First-principles data

When a substitutional zirconium impurity at the hafnium site next to a substitutional tin impurity at the hafnium site (Zr_Hf–Sn_Hf) in monoclinic hafnium dioxide (charge state 0) is calculated with DFT (r2SCAN) (remark: such values missed their lab check, which had only other elements), the Hf 4f EB(defective) − EB(pristine) in the initial-state picture for an atom 2.8 Å from the defect centre is -0.09 eV, the Hf 4f EB(defective) − EB(pristine) in the initial-state picture for an atom 3.1 Å from the defect centre is -0.04 eV and the Hf 4f EB(defective) − EB(pristine) in the initial-state picture for an atom 4.6 Å from the defect centre is -0.07 eV.